Calculated properties

[HSE06] Hf2N2O (C2/c): theoretical lowest direct band-gap energy E_dir = 3.268 eV
[PET-OMAD-S+D3(BJ) (machine-learned potential)] CdZnSe2 (P-4m2): atomic volume = 24.3 A^3/atom
[LDA] AsCa3F3 (Pm-3m, #221): theoretical lowest direct band-gap energy E_dir = 1.981 eV
[rigid-ion Morse (force field)] MgO3Zn2 (Cmc21, #36), uniaxial strain ∥ [010]: -1%: strain energy per atom = 0.356 meV/atom, uniaxial stress (+ tensile, − compressive) = -0.954 GPa